At the ωB97X-D3(BJ) level, the formation of PtH(GeH3)(CH3)2 from Pt(CH3)2 and GeH4 by gas-phase oxidative addition (remark: a species has a lower, rearranged form; the bond is only partly broken in the product) shows a Ge–H distance in the product (broken bond) of 1.76 Å, a MBO of the broken Ge–H bond in the product of 0.45, a product Pt-Ge bond length (bond formed by the reaction) of 2.48 Å, a Mayer bond order of the product's new platinum–germanium bond of 0.62, a product Pt-H bond length (bond formed by the reaction) of 1.68 Å and a Mayer bond order of the product's new platinum–hydrogen bond of 0.48.
At the ωB97X-D3(BJ) level, the gas-phase conversion of GeH3I to GeH2I2 via protonolysis by HI with release of H2 shows a r(Ge–H) of the reacting bond in the first reactant of 1.53 Å, a Mayer's bond order for the reacting germanium-hydrogen bond in the first-listed reactant of 0.95, a Hirshfeld partial charge on the Ge atom of the first reactant of 0.27 e, a reacting H-I bond distance in reactant 2 of 1.61 Å and a H–I Mayer bond order in the second reactant (reacting bond) of 0.99.
According to ωB97X-D3(BJ), the metathesis reaction GeH2Cl2 + SiH4 → GeH3Cl + SiH3Cl in the gas phase has a Ge–H internuclear separation for the new bond in the first-listed product of 1.53 Å, a Ge-H Mayer BO (bond formed, product 1) of 0.95, a first product's Hirshfeld charge on germanium of 0.33 e, a newly formed Si–Cl bond distance in product 2 of 2.05 Å, a Si-Cl Mayer BO (bond formed, product 2) of 1.13 and a charge on the silicon centre in the second product by Hirshfeld partitioning of 0.34 e.